Simulation summary

Si(100)-(2×1), with one F on each dimer atom, etch step (*Si)2(*SiF)Si• + CH3Cl(g) → (*Si)2(*SiF)SiCl + CH3(g) (the dangling bond taking Cl from CH3Cl), 1.18 nm² cell | HSE06-D3(BJ)//r²SCAN+rVV10 with a CCSD(T) cluster correction (remark: not checked against measurements) | adsorption energy E_ads before reaction (negative = exothermic) -0.34 eV | ΔE (separated reactants → separated products) -0.46 eV | energy of the adsorbed products relative to the separated reactants -0.57 eV | desorption energy E_des of the volatile product 0.11 eV
amorphous SiO2 surface bearing 4.1 OH per square nanometer, etch step (*O)2SiF2 + CH2F2(g) → (*O)SiF3 + *OCH2F (CH2F2 breaking the Si-O back bond; once the site has reacted with 1 HF), Si site with initial bond lengths Si-F 1.57, 1.58 Å and Si-O 1.60, 1.61 Å, breaking the 1.61 Å bond, 1.45 nm² cell | rev-vdW-DF2//r²SCAN+rVV10 (remark: not checked against measurements; one patch of a glass that a learned potential made; one site of one small amorphous model; the surface is metastable, as it has a lower form) | adsorption energy E_ads before reaction (negative = exothermic) -0.45 eV | E(product) − E(separated reactants) -0.41 eV | ΔE_rxn (separated reactants → product, best site found) -0.52 eV
hydroxylated monoclinic HfO2(-111), with 2.3 terminal OH and 2.3 bridging OH per nm², reaction O-H* + Ir(acac)3 → O-Ir(acac)2* + Hacac (first ligand exchange), 1.31 nm² cell | HSE06-D3(BJ)//r²SCAN+rVV10 (remark: not checked against measurements; a structure isn't fully relaxed; that state lies past the path's highest saddle) | E_ads before reaction (negative = bound) -2.46 eV
H-passivated GaN(0001), except at the reaction site, reaction H2(g) + C2H5* → H* + C2H6(g) (exchange with a surface group; the molecule's H atom bonds to the surface group's C atom, and the rest of the molecule stays on the surface) at a surface Ga atom, 3/4 ML H, with an H-terminated Ga neighbour, 1.05 nm² supercell | ωB97M-V//r²SCAN+rVV10 (remark: not checked against measurements) | E_ads before reaction (negative = bound) -0.26 eV | ΔE_rxn from the separated reactants to the separated products -0.03 eV | reaction energy ΔE, separated reactants → adsorbed products (before desorption) -0.54 eV | energy of desorption of the gaseous product 0.51 eV